TaCu2Zn in P4/mmm, tetragonal by r²SCAN → modulus of the copper nuclear quadrupole coupling e²Qq/h 3.00 MHz, highest-frequency Cu NQR line 1.50 MHz, EFG V_zz (Zn) -0.63 ×10²¹ V/m², η_Q(Zn) 0.00, modulus of the zinc nuclear quadrupole coupling e²Qq/h 1.85 MHz, highest-frequency Zn NQR line 0.554 MHz
KZnVCl6 in C2/c, monoclinic by r2SCAN+U+rVV10 → modulus of the zinc nuclear quadrupole coupling e²Qq/h 3.12 MHz, highest-frequency Zn NQR line 0.933 MHz, EFG V_zz (V) 6.68 ×10²¹ V/m², η_Q(V) 0.86, modulus of the vanadium nuclear quadrupole coupling e²Qq/h 8.40 MHz, highest-frequency V NQR line 1.66 MHz
LaCuSn in P63/mmc, hexagonal by r²SCAN → modulus of the copper nuclear quadrupole coupling e²Qq/h 36.1 MHz, highest-frequency Cu NQR line 18.1 MHz, EFG V_zz (Sn) -3.04 ×10²¹ V/m², η_Q(Sn) 0.00
CuScSb2S5 in Cmc21, orthorhombic by r2SCAN+rVV10 → modulus of the scandium nuclear quadrupole coupling e²Qq/h 4.05 MHz, highest-frequency Sc NQR line 0.845 MHz
Na2ThBr6 in Pnnm, orthorhombic by r2SCAN+rVV10 → modulus of the thorium nuclear quadrupole coupling e²Qq/h 441 MHz, highest-frequency Th NQR line 125 MHz
KCoBr4 in Fddd, orthorhombic by r2SCAN+U+rVV10 → modulus of the cobalt nuclear quadrupole coupling e²Qq/h 150 MHz, highest-frequency Co NQR line 31.3 MHz, EFG V_zz (Br) 25.9 ×10²¹ V/m², η_Q(Br) 0.09, modulus of the bromine nuclear quadrupole coupling e²Qq/h 193 MHz, highest-frequency Br NQR line 96.6 MHz
Ba2MgPt4Sb3 in P-4m2, tetragonal by r²SCAN → modulus of the magnesium nuclear quadrupole coupling e²Qq/h 6.16 MHz, highest-frequency Mg NQR line 1.85 MHz
InTaO4 in Pnc2 by r²SCAN → modulus of the tantalum nuclear quadrupole coupling e²Qq/h 1904 MHz, highest-frequency Ta NQR line 386 MHz
BeCr2Se4 in Fd-3m, cubic by r²SCAN → modulus of the chromium nuclear quadrupole coupling e²Qq/h 0.830 MHz, highest-frequency Cr NQR line 0.434 MHz, EFG V_zz (Se) 6.36 ×10²¹ V/m², η_Q(Se) 0.08
CsKCa2Bi2 in P4mm by r2SCAN+rVV10 → modulus of the potassium nuclear quadrupole coupling e²Qq/h 0.262 MHz, highest-frequency K NQR line 0.131 MHz, EFG V_zz (Ca) 1.44 ×10²¹ V/m², η_Q(Ca) 0.09, modulus of the calcium nuclear quadrupole coupling e²Qq/h 1.42 MHz, highest-frequency Ca NQR line 0.305 MHz
PaHICl in R3m by r2SCAN+rVV10 → modulus of the iodine nuclear quadrupole coupling e²Qq/h 112 MHz, highest-frequency I NQR line 33.6 MHz, EFG V_zz (Cl) -0.96 ×10²¹ V/m², η_Q(Cl) 0.00, modulus of the chlorine nuclear quadrupole coupling e²Qq/h 1.90 MHz, highest-frequency Cl NQR line 0.949 MHz
CaMgAgSn2 in I-4m2, tetragonal by r²SCAN → modulus of the magnesium nuclear quadrupole coupling e²Qq/h 3.60 MHz, highest-frequency Mg NQR line 1.08 MHz, EFG V_zz (Ag) -2.87 ×10²¹ V/m², η_Q(Ag) 0.00, EFG V_zz (Sn) -9.92 ×10²¹ V/m², η_Q(Sn) 0.70
BaAu4In in C2/m, monoclinic by r²SCAN → modulus of the indium nuclear quadrupole coupling e²Qq/h 99.2 MHz, highest-frequency In NQR line 15.9 MHz
MgNiSn in P4/nmm, tetragonal by r²SCAN → modulus of the nickel nuclear quadrupole coupling e²Qq/h 1.38 MHz, highest-frequency Ni NQR line 0.690 MHz, EFG V_zz (Sn) -2.66 ×10²¹ V/m², η_Q(Sn) 0.00
HoBi2O4Br in P4/mmm by r²SCAN → modulus of the oxygen nuclear quadrupole coupling e²Qq/h 3.95 MHz, highest-frequency O NQR line 1.06 MHz, EFG V_zz (Br) 4.50 ×10²¹ V/m², η_Q(Br) 0.00, modulus of the bromine nuclear quadrupole coupling e²Qq/h 33.6 MHz, highest-frequency Br NQR line 16.8 MHz
NaBaAs in P-62m, hexagonal by r2SCAN+rVV10 → modulus of the barium nuclear quadrupole coupling e²Qq/h 62.9 MHz, highest-frequency Ba NQR line 31.5 MHz
C12H16N2OS in P-1 by r2SCAN+rVV10 → modulus of the sulfur nuclear quadrupole coupling e²Qq/h 33.9 MHz, highest-frequency S NQR line 18.5 MHz
Rb2CaThSe4 in P2/m, monoclinic by r2SCAN+rVV10 → modulus of the thorium nuclear quadrupole coupling e²Qq/h 1185 MHz, highest-frequency Th NQR line 315 MHz
Sc4MgCu2Ag in R-3m by r²SCAN → modulus of the copper nuclear quadrupole coupling e²Qq/h 3.86 MHz, highest-frequency Cu NQR line 1.93 MHz, EFG V_zz (Ag) 2.20 ×10²¹ V/m², η_Q(Ag) 0.00
Eu(NH3)2(BH4)2 in Pbcn, orthorhombic by r2SCAN+rVV10 → modulus of the europium nuclear quadrupole coupling e²Qq/h 303 MHz, highest-frequency Eu NQR line 87.9 MHz, EFG V_zz (B) -0.188 ×10²¹ V/m², η_Q(B) 0.81, modulus of the boron nuclear quadrupole coupling e²Qq/h 0.184 MHz, highest-frequency B NQR line 0.102 MHz
MgGeS3 in C2/m, monoclinic by r2SCAN+rVV10 → modulus of the germanium nuclear quadrupole coupling e²Qq/h 19.8 MHz, highest-frequency Ge NQR line 3.10 MHz
NH4BPO4F in P213 by r²SCAN → modulus of the boron nuclear quadrupole coupling e²Qq/h 0.143 MHz, highest-frequency B NQR line 0.071 MHz, EFG V_zz (P) -3.43 ×10²¹ V/m², η_Q(P) 0.00, EFG V_zz (F) 14.7 ×10²¹ V/m², η_Q(F) 0.00
HfZrZn2Al in Amm2 by r²SCAN → modulus of the zirconium nuclear quadrupole coupling e²Qq/h 30.8 MHz, highest-frequency Zr NQR line 9.21 MHz, EFG V_zz (Al) -1.89 ×10²¹ V/m², η_Q(Al) 0.92, modulus of the aluminum nuclear quadrupole coupling e²Qq/h 6.68 MHz, highest-frequency Al NQR line 1.79 MHz
La2MgRh4Si3 in P-4m2, tetragonal by r²SCAN → modulus of the magnesium nuclear quadrupole coupling e²Qq/h 2.85 MHz, highest-frequency Mg NQR line 0.856 MHz